Calculated properties

Calculations on TiPt2O6 [P4_2/mnm, No. 136] with r²SCAN+U yield a total magnetic moment per atom of 0.00 μB per atom.

As measured, Fe2O3 (hematite, R-3c) has a shear modulus of 91 GPa (298 K, isotropic average) and a Young's modulus of 200 GPa (approximate). Calculations on Fe2O3 [Cmc21] with r²SCAN+U yield a modulus of rigidity of 22 GPa and a tensile modulus of 60 GPa.